First-principles data

compound, space group, system, method, remark, result
orthorhombic nickel monosilicide, Pnma, 0.2 atomic percent excess silicon, r2SCAN + transition-state theory with r2SCAN vibrations, this method missed its lab check on diffusion in compounds; a lower path may exist, "activation energy for net-transport (non-tracer) diffusion of Ni along the c axis at 300 °C 2.24 eV; log10 of the mass-transport (non-tracer) diffusion coefficient of Ni along the c axis in cm²/s at 100 °C -34.3; log10 of the mass-transport (non-tracer) diffusion coefficient of Ni along the c axis in cm²/s at 300 °C -23.7; log10 of the mass-transport (non-tracer) diffusion coefficient of Ni along the c axis in cm²/s at 400 °C -20.7; D0 of Ni for net transport (not tracer), ∥ c 0.0001 cm²/s; ΔV* for Ni diffusion ∥ c (net transport, not tracer) 0.42 atomic volumes"
orthorhombic Ni5Al3, Cmmm, "0.2 at.% Ni excess, a < b", PBEsol + transition-state theory with r2SCAN vibrations, the same calculation in r2SCAN missed its lab check on diffusion in compounds; a lower path may exist, "Ea of the net-transport (non-tracer) diffusivity of Ni along a at 300 °C 2.57 eV; lg D of Ni parallel to a at 100 °C, mass-transport diffusivity rather than tracer diffusivity, D in cm² s⁻¹ -35.7; lg D of Ni parallel to a at 300 °C, mass-transport diffusivity rather than tracer diffusivity, D in cm² s⁻¹ -23.5; lg D of Ni parallel to a at 400 °C, mass-transport diffusivity rather than tracer diffusivity, D in cm² s⁻¹ -20.2"
orthorhombic Al3Ni, Pnma, exactly stoichiometric, r2SCAN + transition-state theory with r2SCAN vibrations, this method missed its lab check on diffusion in compounds; leaves out a mechanism that could be faster; a lower path may exist, "Ea of the net-transport (non-tracer) diffusivity of Ni along a at 300 °C 2.56 eV; lg D of Ni parallel to a at 100 °C, mass-transport diffusivity rather than tracer diffusivity, D in cm² s⁻¹ -35.1; lg D of Ni parallel to a at 300 °C, mass-transport diffusivity rather than tracer diffusivity, D in cm² s⁻¹ -23.0; lg D of Ni parallel to a at 400 °C, mass-transport diffusivity rather than tracer diffusivity, D in cm² s⁻¹ -19.7; a-axis diffusion prefactor D0 for net transport of nickel, not tracer 0.3 cm²/s; activation volume of the non-tracer, net-transport diffusivity of Ni in the [100] direction 0.27 atomic volumes"
orthorhombic dinickel silicide, Pnma, 0.2 atomic percent excess nickel, RPBE + transition-state theory with r2SCAN vibrations, the same calculation in r2SCAN missed its lab check on diffusion in compounds; a lower path may exist, "Ea of the net-transport (non-tracer) diffusivity of Ni along a at 300 °C 2.25 eV; lg D of Ni parallel to a at 100 °C, mass-transport diffusivity rather than tracer diffusivity, D in cm² s⁻¹ -31.5; lg D of Ni parallel to a at 300 °C, mass-transport diffusivity rather than tracer diffusivity, D in cm² s⁻¹ -20.9; lg D of Ni parallel to a at 400 °C, mass-transport diffusivity rather than tracer diffusivity, D in cm² s⁻¹ -17.9"
cubic nickel disilicide, Fm-3m, 0.2 atomic percent excess nickel, PBEsol + transition-state theory with r2SCAN vibrations, the same calculation in r2SCAN missed its lab check on diffusion in compounds; which defect holds an off-stoichiometry is unsure; leaves out a mechanism that could be faster, "activation energy for net-transport (not tracer) diffusion of Ni at 300 °C 2.11 eV; lg D of Ni at 100 °C, mass-transport diffusivity rather than tracer diffusivity, D in cm² s⁻¹ -33.9; lg D of Ni at 300 °C, mass-transport diffusivity rather than tracer diffusivity, D in cm² s⁻¹ -24.0; lg D of Ni at 400 °C, mass-transport diffusivity rather than tracer diffusivity, D in cm² s⁻¹ -21.2"